Calculated properties

At the hybrid DFT (HSE06) level, an N vacancy near the pseudomorphic Al₀.₂₅Ga₀.₇₅N/GaN(0001) interface (4.2 Å into GaN from interface 1, Ga-face GaN (0001) / Al₀.₂₅Ga₀.₇₅N, 4-fold Ga coordination) (remark: one site in one model; this method missed its lab check) shows an E(+3/+1) − EV, with EV of GaN of 0.47 eV, a thermodynamic transition level (+3/+1), energy below the conduction band edge of GaN of 2.74 eV, an E(+3/+1) − EV, with EV of Al₀.₂₅Ga₀.₇₅N of 0.72 eV, a thermodynamic transition level (+3/+1), energy below the conduction band edge of Al₀.₂₅Ga₀.₇₅N of 2.99 eV, an E(+1/0) − EV, with EV of GaN of 3.11 eV and a thermodynamic transition level (+1/0), energy below the conduction band edge of GaN of 0.11 eV. According to HISS, an O vacancy near the interface of Al2O3 on GaN(0001) (2.7 Å into the amorphous Al2O3 from interface 1, the Ga face, (0001), of GaN against Al2O3, at a site bonded to 3 Al) (remark: one site in one model; includes a wider rearrangement of the stack; a nearby site is lower; a lower state of another sort isn't counted; not converged with the cell's size; a lower structure may be missing; the same calculation in HSE06 missed its lab check) has an E(+2/0) − EV, with EV of GaN of 4.04 eV. According to HISS, an N vacancy near the interface of a Si₃N₄ layer on the polar faces of GaN (6.0 Å inside GaN from its N-polar (000-1) interface with Si₃N₄ (interface 2), bonded to 4 Ga) (remark: one site in one model; a metastable level in HSE06; the same calculation in HSE06 missed its lab check) has an E(+3/+2) − EV, with EV of GaN of 0.73 eV and an E(+2/+1) − EV, with EV of GaN of 0.70 eV. According to DFT (r2SCAN), a near-interface H_i at the GaN(1-100)/SiO₂ interface (5.7 Å into the GaN from interface 1, bonded to 1 Ga + 1 N at charge +1, bonded to 3 Ga at charge -1) (remark: one site in one model; a metastable level in HSE06; the H stays a proton, with its electrons on the stack's own atoms; the same calculation in HSE06 missed its lab check) has an E(0/-1) − EV, with EV of GaN of 1.65 eV.